With r²SCAN, we obtain for NaCePu2S4 (P2/m) a site moments (Ce) of 1.03 μB.
Calculations on Li6CeU2N6 (lithium cerium uranium nitride) (P-3) with r²SCAN yield a site moments (Ce) of 0.83 μB, a site moments (U) of 1.32 μB and a site moments (N) of -0.07 μB.